Computed values

HfO$_2$ (hafnium oxide) (Pca2$_1$), C-vacancy pair (CO–VO), charge -1, spin 1/2, on the O site with 3 Hf at a mean 2.10 Å and the O site with 4 Hf at a mean 2.18 Å, about C1 symmetry, nucleus: O with 3 Hf at 2.06 to 2.16 Å, 2.09 Å from the atom with the most spin / r2SCAN on HSE06 geometries (remark: this charge is never the stable one; the electron may be partly the host's own) / ¹⁷O quadrupole coupling constant 1.16 MHz / spin density integrated over the atom's Voronoi cell 0.042 electrons
low quartz (silica), Si-site C (CSi), charge +1, spin 1/2, about C1 symmetry, nucleus: O with 1 Si at 1.66 Å, with the most spin / r2SCAN on HSE06 geometries / ¹⁷O quadrupole coupling constant -15.5 MHz / spin density integrated over the atom's Voronoi cell 0.905 electrons